Task: estimate the DFT-PBEsol result for Co4 Fe1 Ni3 (space group P3m1, #156).
Answer: cell length a 2.452 Å and lattice parameter c 16.05 Å

Task: estimate the DFT-PBEsol result for the (100) surface of PtNiGeSi (space group Pmn21) (5.3 Å film).
Answer: workfunction 4.7 eV

Q: What does DFT-PBE give for Mn3Co3AsP2 (space group P-62m)?
A: The formation energy per atom is -0.5 eV/atom.

Q: What does DFT-PBE give for Ni3In2Bi2 (space group C2/m)?
A: The minimum distance between any two atoms is 2.684 Å.

Task: estimate the revPBE result for the (001) surface of CoPtGeSi (space group P21) (11.0 Å film).
Answer: computed bandgap energy 0.0 eV

Q: What does DFT-PBE give for C3 Ge1 Si4 (space group Pm, #6)?
A: The density of states within about 0.4 eV of the Fermi energy is 0.131 states/eV per atom and the formation energy referenced to the Ama2 phases of SiGe and SiC is -219.5 meV atom⁻¹.

Q: What does WC give for a neutral ruthenium-on-silicon antisite defect in Ge3 Ru4 Si1 (space group R3, #146) (cell size N_atoms = 32)?
A: The computed energy gap between occupied and unoccupied states is 0.000 eV.

Task: estimate the DFT-PBEsol result for tin replacing antimony in Cu1 Sb1 Sr1 (space group P6₃/mmc, #194) (1 out of 8).
Answer: density of states within about 0.4 eV of the Fermi energy 0.184 states/eV per atom